Simulation summary

Crystal  Space group  Case  Functional  Remark  Result  experimental value
Ca2Zn4AlSi3  C222  -  SG4  doubtful  D(E) averaged from about 0.2 eV below to about 0.2 eV above EF 0.215 states/eV per atom  -
PuCd3  Pm-3m  -  TM  not the ground state  D(E) averaged from about 0.4 eV below to about 0.4 eV above EF 2.003 states/eV per atom; max. atomic spin moment ms 5.428 Bohr magnetons  -
ScTi2BiO6  I4mm  -  PBEsol  -  D(E) averaged from about 0.2 eV below to about 0.2 eV above EF 0.367 states/eV per atom; degree of spin polarisation around EF -6.65 %; max. atomic spin moment ms 0.674 Bohr magnetons  -
Ga5P3Se3  Pmm2  -  PBEsol  -  mh* (harmonic average over directions) 0.455 m₀  -
zvyagintsevite (Pd3Pb)  -  -  WC  -  R at 589 nm 70.74 %; RI at 589 nm 3.013; absorption index k at 589 nm 5.008; RI at 193 nm 1.129; absorption index k at 193 nm 1.852  -
In2Ga5P7  R3m  uniaxial [0001] strain of +3%  r2SCAN  -  atomic volume 22 A^3/atom  -
MgCu5S5Se  P3m1  -  r2SCAN  -  atomic volume 18 A^3/atom  -
Sc2AgMg  Cmcm  -  PET-OMat-S (machine-learned potential)  -  atomic volume 21 A^3/atom  -
V2CrFe  Fm-3m  -  RPA@r2SCAN  -  formation enthalpy -0.1 eV atom⁻¹  -
wolframite NiWO4  -  +4.5% [010] uniaxial strain, lateral dimensions fixed  WC  -  computed energy gap 0.6 eV  unstrained NiWO4 (wolframite, P2/c): band gap = 2.97 eV
Al2SeSCl2  Pm  +2.4% [010] uniaxial strain, lateral dimensions fixed  G0W0+BSE  -  electron–hole binding energy of the lowest direct excitonic state 0.545 eV; lowest bright exciton energy 5.365 eV; R at 589 nm 10.89 %; RI at 589 nm 1.985  -
Ti2SiGe  C2/m  -  PBEsol  -  D(E) averaged from about 0.2 eV below to about 0.2 eV above EF 0.529 states/eV per atom  -